First-principles data

conversion of surface-bound cyclo[C(CH₃)CH(O)CHCHCH] to cyclo[C(CH₃)CH(O)CHCCH] by O adatoms, with OH* as co-product, on Ir(100) / rev-vdW-DF2 (remark: this method missed its lab check; the barrier may be too low, as DFT didn't follow the whole path) / reaction barrier referenced to the separately adsorbed reactants 1.24 eV
reaction Zr(MeCp)* + H* → Zr* + MeCpH* on Al-terminated D023-ZrAl3(110), MeCpH: 1-methylcyclopentadiene / optB88-vdW//rev-vdW-DF2 (remark: the same calculation in rev-vdW-DF2 missed its lab check; the path's real top is probably higher; a lower minimum lies just before the saddle; only an estimate, as no saddle converged) / reaction barrier referenced to the separately adsorbed reactants 2.91 eV
*NH₂ + *O → *NH + *OH on the mixed Si/Ti-terminated Ti₅Si₃(0001) surface / r²SCAN+rVV10//rev-vdW-DF2 (remark: the same calculation in rev-vdW-DF2 missed its lab check; run without spin, with rev-vdW-DF2's change with spin added; the program warned about an electronic state; an adsorbed atom has sunk below the surface; a much lower path may exist) / reaction barrier referenced to the separately adsorbed reactants 2.67 eV
reaction Cu(iPr-amd)* + H* → Cu* + HiPr-amd* on Al-terminated θ-CuAl2(001) precovered with 16.4 H per nm², 1.83 nm² cell, HiPr-amd: N,N'-diisopropylacetamidine, iPr-amd: N,N'-diisopropylacetamidinate / RPBE//rev-vdW-DF2 (remark: the surface itself rearranges; the layer rearranges into a higher form than its reference, and a lower one may exist; the barrier may be too high, as the path starts above the reactants' lowest state; may include a further rebuilding of the surface; the barrier may be too low, as DFT didn't follow the whole path) / reaction barrier referenced to the separately adsorbed reactants 2.26 eV
reaction Ru(PhEt)(chd)* + O* → Ru(cyclo[CH2CHCHCHCHCH])(PhEt)* + OH* on Ru(10-11), PhEt: ethylbenzene, chd: 1,3-cyclohexadiene / optB88-vdW//rev-vdW-DF2 (remark: the same calculation in rev-vdW-DF2 missed its lab check; an adsorbed state has a lower form, perhaps behind a barrier; a lower path, on which other bonds change too, may exist) / reaction barrier referenced to the separately adsorbed reactants 2.11 eV
the reaction Zr(CH3O)* + H* → Zr* + CH3OH* on Si-terminated ZrSi2(021) (axes c < a < b) / optB88-vdW//rev-vdW-DF2 (remark: the same calculation in rev-vdW-DF2 missed its lab check; the path's real top is probably higher; only an estimate, as no saddle converged) / reaction barrier referenced to the separately adsorbed reactants 2.34 eV
CNC(CH₃)NC* + O* → CNC(CH₂)NC* + OH* on Ni(111) / r²SCAN+rVV10//rev-vdW-DF2 (remark: the same calculation in rev-vdW-DF2 missed its lab check) / reaction barrier referenced to the separately adsorbed reactants 1.25 eV
surface reaction Ni(tmeda)Cl₂(a) + AlH(CH₃)₂(a) → Ni(tmeda)Cl(a) + AlH(CH₃)₂Cl(a) on a slab of Al-terminated NiAl(100), tmeda: tetramethylethylenediamine / rev-vdW-DF2 (remark: this method missed its lab check; the barrier may be far too high, as the path may not begin at the reactant's lowest pose; only an estimate, as no saddle converged) / reaction barrier referenced to the separately adsorbed reactants 0.31 eV